DFT results

Formula  Case  Functional  Remark  Quadrupole coupling C_Q of ¹⁷O [MHz]  Field-gradient asymmetry η
amorphous InGaZnO4 of low density (5.53 g/cm³)  O atom (bonded to 3 Ga; 2.99 Å from the defect) at interstitial H (charge -1; as H on metal; nearest metals Zn at 1.6 Å, Ga at 2.0 Å, Zn at 3.0 Å, Zn at 3.1 Å and In at 3.2 Å)  r2SCAN meta-GGA  such values missed their lab check; a learned potential made the glass; usually not the lowest form at this charge  5.79  0.24